First-principles data

With DFT (r2SCAN), we obtain for Y2CoZn (space group P4/mmm) a cell parameter a of 3.467 Å and a c-axis length of 7.074 Å.

Calculations on tetragonal U₂N₂Te (space group No. 139) with PBEsol+SOC yield an electronic density of states near the Fermi level (within about 0.2 eV) of 1.560 states/eV per atom, a max. atomic spin moment ms of 1.573 μ_B and a max. abs. orbital moment on a single atom of 1.749 μ_B.

With HSE06+D3(BJ), we obtain for the point defect As_O in CdI2-type NiO₂ (1 out of 18) (remark: doubtful: a missing or small moment may come from starting with too little spin, or none) a computed largest spacing between adjacent energy levels near the Fermi level of 0.863 eV and a computed E_LUMO − E_HOMO of 0.000 eV.

With hybrid DFT (HSE06), we obtain for a (010) slab of monoclinic SnMgPAs (space group No. 9) (d_slab = 4.2 Å) a mean nearest-neighbor separation of 2.448 Å, a distance between the top and bottom atomic planes of the slab of 2.757 Å and a shortest interatomic distance of 2.392 Å.

With hybrid DFT (HSE06), we obtain for a (10-10) slab of hexagonal niobium iron arsenide (Nb₆FeAs₂) (space group No. 189) (d_slab = 18.3 Å) a workfunction of 4.10 eV.

Calculations on the point defect Sb_Se in orthorhombic WTa₃S₆Se₂ (space group No. 44) (1 out of 4) with DFT-LDA yield an electronic density of states near the Fermi level (within about 0.4 eV) of 0.504 states/eV per atom.

Calculations on hexagonal yttrium nickel gallium silicide (Y₃NiGa₃Si₂) (space group No. 189) with DFT-LDA yield an electronic density of states near the Fermi level (within about 0.2 eV) of 0.466 states/eV per atom.

Calculations on a neutral S vacancy in Li5PS (space group P4/mmm) (56-atom cell, from the pure elements) with DFT (r2SCAN) yield a formation enthalpy of 4.99 eV.

With hybrid DFT (HSE06), we obtain for a (11-20) slab of trigonal yttrium chromium oxide (YCr₂O₆) (space group No. 162) (d_slab = 9.8 Å) a computed band-gap energy of 1.97 eV.

With r²SCAN+rVV10, we obtain for the neutral point defect Fe_Pt in monoclinic Mn-Fe-Pt-Ni compound Mn₂Fe₃PtNi₂ (space group No. 6) (supercell size: 32 atoms) an electronic density of states near the Fermi level (within about 0.4 eV) of 0.652 states/eV per atom, an electron spin polarization in an energy window around EF of -52.34 %, a total spin magnetic moment of the cell of 74.88 μ_B and a max. atomic spin moment ms of 3.734 μ_B.

With BEEF-vdW, we obtain for In4GaAs5 (space group I-4m2) (remark: doubtful: it includes the strain energy of another functional's geometry) an E_form of -0.22 eV/atom.

Calculations on a (100) slab of tetragonal W-Mo-Co compound WMo₂Co₂ (space group No. 107) (d_slab = 10.8 Å) with DFT (r2SCAN) yield an electronic density of states near the Fermi level (within about 0.2 eV) of 0.741 states/eV per atom, an electron spin polarization in an energy window around EF of -21.71 % and a max. atomic spin moment ms of 1.801 μ_B.

Calculations on the neutral point defect Oᵢ in hexagonal hafnium indium antimonide (Hf₁₀In₃Sb₃) (space group No. 189) (32-atom host supercell, chemical potentials taken from the elemental phases) with r²SCAN+rVV10 yield a formation enthalpy of -5.35 eV.

With vdW-DF3-opt2, we obtain for tetragonal zirconium titanium nitride (Zr₅Ti₂N₇) (space group No. 139) an electronic density of states near the Fermi level (within about 0.4 eV) of 0.392 states/eV per atom.

With mBEEF, we obtain for a (001) slab of monoclinic Pt-Sn compound Pt₃Sn₄ (space group No. 12) (d_slab = 10.8 Å) (remark: doubtful: it includes the strain energy of another functional's geometry) a γ_surf of 0.80 J/m².

Calculations on Sb substituting for V in VIr3 (space group Pm-3m) (1 in 8) with DFT (PBEsol) yield a substitutional energy of 2.21 eV.

With DFT (r2SCAN), we obtain for the point defect S_Se in tetragonal GeSe₂ (space group No. 122) (1 out of 32) a substitutional energy of -0.13 eV.

With r²SCAN+SOC, we obtain for trigonal Nb-W-Mo compound Nb₂W₃Mo₄ (space group No. 164) a volume of 16.2 Å^3/atom.

With PBEsol+DMFT, we obtain for tetragonal Ti-Nb-Mn compound Ti₂NbMn₃ (space group No. 123) a largest lasting magnetic moment of any d shell in the paramagnetic regime of 1.170 μ_B and an instantaneous d-shell moment (maximum over sites) of 2.321 μ_B.

With DFT (r2SCAN), we obtain for a (0001) slab of hexagonal Mn-Ni compound Mn₃Ni (space group No. 194) (d_slab = 7.8 Å) a γ_surf of 2.98 J/m².

With SG4, we obtain for monoclinic Au-Ag-Zn compound Au₂AgZn₄ (space group No. 12) a computed band-gap energy of 0.00 eV.

With rev-vdW-DF2, we obtain for a two-dimensional structure of monoclinic ordered W₀.₄Mo₀.₆S₀.₈Se₁.₂ (space group No. 8) (1L nanosheet) an ionisation energy of 5.61 eV.

With DFT-LDA, we obtain for a two-dimensional structure of monoclinic calcium cadmium iodide (CaCdI₄) (space group No. 12) (1L nanosheet) an ionisation energy of 6.69 eV.

With hybrid DFT (HSE06), we obtain for a (11-20) slab of rhombohedral Rh-Co-Al compound RhCo₂Al₄ (space group No. 166) (d_slab = 10.2 Å) an electronic density of states near the Fermi level (within about 0.2 eV) of 0.477 states/eV per atom.

Calculations on monoclinic SnTi₂ZrZn₂O₁₀ (space group No. 8) with DFT (PBEsol) (remark: doubtful) yield an electron effective mass of 3.85 m0.

Calculations on a (100) slab of tetragonal V-W-Cr compound V₅W₂Cr (space group No. 139) (d_slab = 10.6 Å) with hybrid DFT (HSE06) yield a workfunction of 4.95 eV.

Calculations on monoclinic Cu₄MgCaSi₂Se₆Te₂ (space group No. 8) with PET-OMat-S (machine-learned potential) yield a compression modulus of 46 GPa.

With rev-vdW-DF2, we obtain for monoclinic SrBaGeS₄ (space group No. 11) a computed largest spacing between adjacent energy levels near the Fermi level of 2.487 eV and a computed E_LUMO − E_HOMO of 2.487 eV.

Calculations on Cd substituting for Tl in CsTlCl2 (space group R3m) (25% Cd) with DFT (PBEsol) yield a cell parameter a of 4.606 Å, a c-axis length of 23.44 Å, a ⟨dNN⟩ (dopant site, 6-fold coordination) of 3.228 Å and a per-atom volume change ΔV/V0 of 0.416 %.

Calculations on rhombohedral manganese chromium iron silicide (Mn₃Cr₃Fe₅Si₅) (space group No. 160) with DFT (r2SCAN) (remark: doubtful) yield a compression modulus of 151 GPa.

Calculations on triclinic ordered Ta₁.₂₅Nb₀.₇₅O₃ (space group No. 1) with hybrid DFT (HSE06) yield a mixing energy relative to Nb₂O₃ and Ta₂O₃ in the R-3 structure of -25.43 meV per atom.

Calculations on the point defect Hf_Ti (site 1 of 2) in tetragonal zirconium titanium niobium nitride (ZrTi₂NbN₄) (space group No. 99) (1 out of 8) with r²SCAN+rVV10 yield a substitutional energy of 0.06 eV.